Computed values

A surface Ni atom (bonded to H and 4 Si, and to Si of the adsorbate; 0.2 Å above the adsorbate-free surface's top heavy atom; one of 2 alike) beside intact adsorbed Si2H6 on bare NiSi(010), in the setting Pnma, whose b is the shortest axis (coverage 0.89 per nm²) was studied in PBEsol ΔSCF on r2SCAN+rVV10 geometries (remark: its lab check passed, but had no case like this; the thin slab distorts; the surface is metastable, as it has a lower form; at best metastable, as a reacted form is lower), where its core-level Ni 2p3/2 binding-energy shift (relative to the substrate's own line) equals -0.24 eV.